Crystal & System & Method & Remark & Result \\
\hline
gaseous IrCp(cod) & name: (1,5-cyclooctadiene)(cyclopentadienyl)iridium & ωB97M-V without VV10//ωB97X-D3(BJ) & not checked against measurements & average static electronic dipole polarizability 25.7 Å³ \\
parallel bilayer of PtSe2 on ZrS2 midway between AbC AbC and AbC BcA stacking & registry given bottom first, anions in caps, strained to a shared lattice constant a & DFT (LDA) & not checked against measurements & total energy referenced to the AbC AbC stacking order 38.62 meV per unit cell; interlayer gap Δz between the interfacial atomic planes 2.929 Å; potential step ΔV (upper minus lower vacuum) 129.6 mV \\
a-Al$_{2}$SiO$_{5}$ & one He atom, guest in the most stable position of one cell, its centre 2.5 Å from the nearest atom of the empty glass, nearest guest–host pair He–O at 2.65 Å & rev-vdW-DF2 on r2SCAN+rVV10 geometries & not checked against measurements; a learned potential made the glass; bonds of the glass change; counted from a lower form of the glass & energy of solution from the gas phase (negative if energetically favourable) 0.06 eV \\
Ni & substitutional Hf (HfNi) & RPBE & this method missed its lab check & relaxation volume ΔV$_{rel}$ 9.4 Å³; biaxial strain coefficient of the formation energy, (111) plane, tensile strain positive -149 meV/%; strain derivative of the defect formation energy under uniaxial tension along [100] -30 meV/% \\
the gas-phase reaction Zn(OtBu)2 + NH3 → Zn(NH2)(OtBu) + tBuOH & - & ωB97M-V//PBE0-D3(BJ) & not checked against measurements & reaction enthalpy at 298 K 17.6 kJ mol⁻¹; Gibbs free energy change of the reaction at 298 K and 1 bar 8 kJ mol⁻¹; Gibbs free energy change of the reaction at 500 K and 1 bar -1 kJ mol⁻¹; Gibbs free energy change of the reaction at 700 K and 1 bar -11 kJ mol⁻¹ \\
hydroxylated m-ZrO$_{2}$(-111) surface (4.5 bridging OH/nm²) & reaction O-H* + Ru(tmm)(CO)3 → O-Ru(CO)3(tmm·H)* (Ru(tmm)(CO)3 = tricarbonyl(trimethylenemethane)ruthenium) at a full inhibitor layer of trimethoxy(propyl)silane (bound by Si(nPr)(OMe)3 + H* → SiC5H13O2* + CH4O; 2.3 per nm²), less one molecule per cell,, lateral cell area: 1.33 nm² & rev-vdW-DF2//r2SCAN+rVV10 & not checked against measurements & reaction energy to the adsorbed products, relative to the separated reactants -0.08 eV \\
reduced-density amorphous InGaZnO$_{4}$ (ρ = 5.24 g cm⁻³) & In atom (bonded to 4 O at 2.04 to 2.10 Å), quenched sample no. 8, free of defects & r2SCAN with semicore states & such values missed their lab check, which had only other elements; a learned potential made the glass & quadrupole coupling constant C_Q of ¹¹⁵In -225 MHz \\
the reaction (CH3)2NNH2* → N(CH3)2* + NH2* on N-terminated ε-TaN(10-11) & - & optB88-vdW//rev-vdW-DF2 & not checked against measurements & reaction energy at infinite separation of the adsorbed species -3.35 eV \\
gaseous BMe(NH2) & name: amido(methyl)boron & binary-encounter-Bethe (BEB) theory on Hartree-Fock orbitals with an ωB97M-V threshold & not checked against measurements & total electron-impact ionization cross section at the peak 7.63 Å²; electron energy at the ionization cross section maximum 72 eV \\
reaction intermediate of SiBr$_{4}$ + AlH(CH$_{3}$)$_{2}$ → SiHBr$_{3}$ + Al(CH$_{3}$)$_{2}$Br (ligand exchange, gas phase) & singlet, with both the reactant and the product bonds & ωB97X-D3(BJ) & - & entropy relative to the separated reactants at 298 K and 1 bar -164.6 J/(mol K); silicon–aluminum interatomic distance for the additional bond joining the reactants 2.91 Å; Mayer bond order of the additional Si–Al bond between the two reactants 0.15; Hirshfeld charge of the first reactant fragment -0.04 e \\
gas-phase reaction CH3C(CH3)C(CH3)CH3 → dmbd + H2 & dmbd: 2,3-dimethylbutadiene & r2SCAN+rVV10//PBE0-D3(BJ) & not checked against measurements & reaction enthalpy at 298 K 115.3 kJ mol⁻¹ \\
cleavage of the Si–O bond by aqueous HF$_{2}$⁻ in the Si(OSiH$_{3}$)(OH)$_{2}$-OH cluster model of SiO$_{2}$ & associative pathway, 3 additional explicit waters, etchant concentration 1 mol/L & ωB97M-V/SMD//B3LYP-D4 & this method missed its lab check & electronic energy ΔE of the product complex referenced to the free reactants -69.4 kJ mol⁻¹ \\